| Formula | Symmetry | Case | Method | Remark | Result |
|---|---|---|---|---|---|
| H abstraction from adsorbed HMe-amd, leaving Me-amd* and H*, on the (110) surface of Co/Si-terminated CoSi₂ | - | HMe-amd: N,N'-dimethylacetamidine, Me-amd: N,N'-dimethylacetamidinate | harmonic transition-state theory on RPBE//rev-vdW-DF2 | - | log10 k_f(200 °C) in s⁻¹ 8.3; log10 k_f(300 °C) in s⁻¹ 9.2; log10 k_f(400 °C) in s⁻¹ 9.9; log10(k_rev/s⁻¹) at 300 °C, per site at unit coverages 4.7; log10 of the reactive sticking probability at 300 °C -6.7 |
| gaseous Pt(CO)2(PMe3) | - | name: dicarbonyl(trimethylphosphine)platinum | PBE0-D3(BJ)//ωB97X-D3(BJ) | not checked against measurements | vertical ionisation energy (VIE) 7.71 eV; adiabatic ionization potential 6.92 eV; vertical electron affinity (VEA) 0.44 eV; EA_adiab 0.64 eV; anion VDE 0.75 eV |
| initially bare GaAs(110), after adsorbing 8.9 O per nm² | - | removal of one surface atom as Ga(g), 1.35 nm² cell | HSE06//r2SCAN+rVV10 | not checked against measurements; a rebuilt layer, which a real surface needn't reach; an upper bound | minimum removal energy over the sites sampled, any ligands coming from the surface 5.45 eV |
| bare Mo(110) | - | band of the bend of CH bonded to two C and Ru (mixed with the C-C stretch of CH bonded to two C and Ru; the 4th highest in wavenumber of 6 such; 2 modes per cell) at the reacting site after the step RuCp2 → Ru(C5H5)* + C5H5*, 1.1 nm² cell | DFT (PBEsol) | such values missed their lab check in r2SCAN+rVV10; the product may have lower forms | intensity-weighted mean harmonic frequency 991 cm^-1 |
| monoclinic zirconia | - | nickel substitutional on zirconium, charge 0, spin 1, about C1 symmetry, nucleus: O with 1 Ni at 1.86 Å and 2 Zr at 2.07 to 2.08 Å, 1.86 Å from the atom with the most spin | r2SCAN on HSE06 geometries | a lower, rearranged state exists | eQV_zz/h at the ¹⁷O nucleus -5.91 MHz; Voronoi spin population of the atom -0.032 electrons |
| amorphous phase of TiO₂ | - | reaction Ti-O + CH3OH → Ti-OCH3 + H-O of one molecule with one Ti-O bond, one site picked for a low-lying product, d(Ti–O) = 1.93 Å, ∠Ti–O–Ti = 155°, attacked Ti bound to 5 O, leaving O to 2 Ti | PBE0-D3(BJ) on r2SCAN+rVV10 geometries | the same calculation in r2SCAN+rVV10 missed its lab check on reaction energies; a learned potential made the glass; other bonds change too; the search is unsure in glasses with a metal; the attacked bond doesn't fully break; includes a lasting rearrangement of the glass | energy change on reaction, starting from the free gas and the gas-free glass (negative when favoured) -0.12 eV |
| gas-phase ion-pair formation e⁻ + YEt2(OH) → YEt2⁺ + OH⁻ + e⁻ | - | - | CCSD(T)//ωB97X-D3(BJ) | not checked against measurements | thermochemical onset at 0 K 8.99 eV |
| tetragonal strontium titanate | I4/mcm, no. 140 | molybdenum substitutional on titanium, charge -1, spin 3/2, about C4h symmetry, nucleus: O with 1 Ti at 1.88 Å, 1 Mo at 2.02 Å and 4 Sr at 2.78 to 2.80 Å, 2.02 Å from the atom with the most spin, mean of 6 alike | HSE06 hybrid DFT | some of the distortion may be the host's own | ¹⁷O isotropic hyperfine coupling constant 3.28 MHz; uniaxial hyperfine constant b of the oxygen-17 nucleus (A∥ = a + 2b) 0.47 MHz; eQV_zz/h at the ¹⁷O nucleus -1.15 MHz; EFG asymmetry parameter η 0.02; Voronoi spin population of the atom 0.056 electrons; s-orbital spin population in the atom's PAW sphere -0.001 electrons |